compound  theory  remark  log10 doping limit (cm⁻³)
MoSe2, doped with 10^19.6 cm⁻³ Nb, grown at 600 °C with anion share 0  Ours   (r2SCAN)  in holes, at the solubility limit  20.05
Ge:Ga (N_Ga = 10^20.3 cm⁻³, T_growth = 850 °C)  VASP (PBEsol with hybrid band edges)  in holes, at the solubility limit  20.63
GaP with 50% InP, doped with 10^18.9 cm⁻³ Mg, grown at 1000 °C with anion share 0.8 and 10^−2 bar of hydrogen, annealed at 500 °C  VASP (PBEsol)  in holes, at the solubility limit  19.19
WS₂–MoS₂ alloy (30% MoS₂) with niobium and fluorine doping levels of 10^19.5 and 10^18 cm⁻³, respectively, grown at 900 °C (anion share 1, hydrogen pressure 10^−4 bar) and post-annealed at 550 °C  VASP (PBEsol with hybrid band edges)  hydrogen from H2 or its compound with the anion, whichever gives it the lower chemical potential; in holes, at the solubility limit  16.17
Al-doped 4H-SiC (N_Al = 10^18.4 cm⁻³, T_growth = 1850 °C, anion share = 1)  HSE06 defect energies in mass action  in holes, at the solubility limit  18.75
SnS grown at 350 °C (anion share 1) with Li at a doping level of 10^18.82 cm⁻³  Ours   (r2SCAN)  in holes, at the solubility limit  20.27
GaSb grown at 525 °C with anion share 0.2, incorporating 10% AlSb and 10^18.5 germanium atoms per cm³  VASP (PBEsol with hybrid band edges)  in holes, at the solubility limit  19.95
WSe2, doped with 10^17.5 cm⁻³ As, grown at 1025 °C with anion share 0.35  Ours   (r2SCAN)  in holes, at the solubility limit  19.74
GaAs grown at 900 °C (anion share 0.5) with Zn at a doping level of 10^18.5 cm⁻³  Ours   (r2SCAN)  in holes, at the solubility limit  20.67
GaAs grown at 900 °C (anion share 0.56) with Be at a doping level of 10^18.5 cm⁻³  VASP (PBEsol with hybrid band edges)  in holes, at the solubility limit  20.16
WSe₂ grown at 950 °C with anion share 0.7, incorporating 30% WS₂ and 10^19.2 niobium atoms per cm³  Ours   (r2SCAN)  in holes, at the solubility limit  20.92
WS2, doped with 10^19.5 cm⁻³ As, grown at 1100 °C with anion share 0.85  Ours   (r2SCAN)  in holes, at the solubility limit  16.41
Si, doped with 10^20.12 cm⁻³ Ga, grown at 600 °C  Ours   (r2SCAN)  in holes, at the solubility limit  19.39
GaSb grown at 550 °C (anion share 0.5) with Cd at a doping level of 10^19 cm⁻³  VASP (PBEsol)  in holes, at the solubility limit  20.18
ZnTe grown at 620 °C with anion share 1, incorporating 40% CdTe and 10^17.25 lithium atoms per cm³  HSE (33% exact exchange) defect energies in mass action  in holes, at the solubility limit  18.87
arsenic-doped ZnTe with a dopant concentration of 10^18.3 cm⁻³, annealed at 500 °C after growth at 1000 °C, an anion share of 0.45 and a hydrogen partial pressure of 10^−1 bar  VASP (PBEsol)  in holes, at the solubility limit  20.29